Calculated properties

Crystal & Space group & Case & Theory & Remark & Result \\
\hline
tetragonal ordered Mg$_{0.5}$Zn$_{0.5}$Cu$_3$ & P4/mmm, #123 & -0.8% biaxial strain parallel to (110) & CHGNet 0.3.0 (machine-learned potential) & - & strain energy per atom 0.709 meV atom⁻¹; average of the two in-plane principal stresses (tension taken as positive) -1.083 GPa \\
trigonal Ga$_2$NP & P3m1, #156 & +1.5% biaxial strain parallel to (0001) & PBEsol & - & strain energy per atom 4.462 meV atom⁻¹; average of the two in-plane principal stresses (tension taken as positive) 3.132 GPa \\
Ba2HfO4 & I4/mmm & -2% uniaxial strain along [001] & PET-OMat-S (machine-learned potential) & - & strain energy per atom 3.487 meV atom⁻¹; uniaxial tensile stress (negative in compression) -3.363 GPa \\
ScAlN2 & C2/m & -0.8% biaxial strain in the (010) plane & CHGNet 0.3.0 (machine-learned potential) & - & strain energy per atom 1.498 meV atom⁻¹; average of the two in-plane principal stresses (tension taken as positive) -3.014 GPa \\
K2TaCl6 & Fm-3m & +3% uniaxial strain along [110], other dimensions held & PET-MAD-S 1.6 (machine-learned potential) & - & strain energy per atom 1.971 meV atom⁻¹; uniaxial tensile stress (negative in compression) 0.719 GPa \\
monoclinic ordered Ga$_{0.8}$Al$_{0.2}$P$_{0.2}$As$_{0.8}$ & Cm, #8 & +1.5% biaxial strain parallel to (001) & PET-OMat-S+D3(BJ) (machine-learned potential) & - & strain energy per atom 4.102 meV atom⁻¹; average of the two in-plane principal stresses (tension taken as positive) 1.903 GPa \\
fct iron platinum & - & +1.5% biaxial strain parallel to (001) & PET-OMat-S (machine-learned potential) & - & strain energy per atom 6.662 meV atom⁻¹; average of the two in-plane principal stresses (tension taken as positive) 5.148 GPa \\
BiAlSb2Te6 & R3m & +2.4% biaxial strain in the (0001) plane & optB88-vdW & - & strain energy per atom 7.805 meV atom⁻¹; average of the two in-plane principal stresses (tension taken as positive) 1.512 GPa \\
Sr2HfTiO6 & Amm2 & -2% biaxial strain in the (001) plane & PBEsol & - & strain energy per atom 11.34 meV atom⁻¹; average of the two in-plane principal stresses (tension taken as positive) -6.939 GPa \\
3R-molybdenum disulphide & - & +0.75% biaxial strain parallel to (0001) & GFN1-xTB (tight binding) & doubtful: it relaxed to a cell whose proportions differ from the given one's by over 8% & strain energy per atom 1.184 meV atom⁻¹; average of the two in-plane principal stresses (tension taken as positive) 1.394 GPa \\
tetragonal Fe$_6$Co$_6$PtNi & P4mm, #99 & uniaxial ε_[100] = +3%, ε$_⊥$ = 0 & EAM (force field) & - & strain energy per atom 6.931 meV atom⁻¹; uniaxial tensile stress (negative in compression) 6.288 GPa \\
Ni2GeSi & Pmc21 & -1% biaxial strain in the (010) plane & PET-MAD-S 1.6 (machine-learned potential) & - & strain energy per atom 1.834 meV atom⁻¹; average of the two in-plane principal stresses (tension taken as positive) -2.359 GPa \\
tetragonal ordered Hf$_{0.5}$Zr$_{0.5}$O$_2$ & I4$_1$/a, #88 & uniaxial [001] strain of +0.5% & PBE & - & strain energy per atom 0.168 meV atom⁻¹; uniaxial tensile stress (negative in compression) 1.233 GPa \\
tetragonal Fe$_5$CoPtNi & P4/mmm, #123 & uniaxial [010] strain of +0.8% & MACE-MPA-0 (machine-learned potential) & - & strain energy per atom 0.212 meV atom⁻¹; uniaxial tensile stress (negative in compression) 0.695 GPa \\
Bi$_2$InSbTe$_6$ & - & two-dimensional crystal, +2% in-plane biaxial strain & PET-OMat-S (machine-learned potential) & - & strain energy per atom 5.057 meV atom⁻¹; average in-plane stress σ$_{2D}$ (+ tensile, − compressive) 1.157 N/m \\
W & Im-3m & -3% biaxial strain in the (001) plane & GFN1-xTB (tight binding) & - & strain energy per atom 41.39 meV atom⁻¹; average of the two in-plane principal stresses (tension taken as positive) -12.86 GPa \\
orthorhombic TiSO$_5$ & Pnma, #62 & uniaxial [010] strain of +2% & PBEsol & - & strain energy per atom 1.848 meV atom⁻¹; uniaxial tensile stress (negative in compression) 2.419 GPa \\
rhombohedral ordered Na$_{0.5}$Li$_{0.5}$Ta$_{0.5}$Nb$_{0.5}$O$_3$ & R3, #146 & +1% biaxial strain parallel to (10$\bar{1}$0) & PET-OMAD-S (machine-learned potential) & - & strain energy per atom 1.715 meV atom⁻¹; average of the two in-plane principal stresses (tension taken as positive) 2.335 GPa \\
tetragonal AuTlTe$_2$ & I$\bar{4}$m2, #119 & -2.25% biaxial strain parallel to (001) & MACE-MPA-0 (machine-learned potential) & - & strain energy per atom 0.680 meV atom⁻¹; average of the two in-plane principal stresses (tension taken as positive) -0.128 GPa \\
fluorite-type nickel disilicide & - & shear strain of +3.6% between the [001] and [110] directions & PET-OMat-S (machine-learned potential) & - & strain energy per atom 2.586 meV atom⁻¹; shear stress σ$_s$ 1.790 GPa \\
SrZrO3 & Pnma & +0.75% uniaxial strain along [010] & rigid-ion Morse (force field) & - & strain energy per atom 0.664 meV atom⁻¹; uniaxial tensile stress (negative in compression) 2.049 GPa \\
orthorhombic Ti$_2$WGe$_6$ & C222, #21 & -3% biaxial strain parallel to (001) & MACE-MPA-0 (machine-learned potential) & - & strain energy per atom 26.03 meV atom⁻¹; average of the two in-plane principal stresses (tension taken as positive) -9.618 GPa \\
monoclinic ordered Sn$_{0.5}$Ge$_{0.25}$Si$_{0.25}$ & Pm, #6 & uniaxial ε_[001] = -3%, ε$_⊥$ = 0 & LDA & - & strain energy per atom 9.458 meV atom⁻¹; uniaxial tensile stress (negative in compression) -3.760 GPa \\
monoclinic TaNbN & Cm, #8 & -0.8% biaxial strain parallel to (001) & MACE-MPA-0 (machine-learned potential) & - & strain energy per atom 1.993 meV atom⁻¹; average of the two in-plane principal stresses (tension taken as positive) -2.922 GPa \\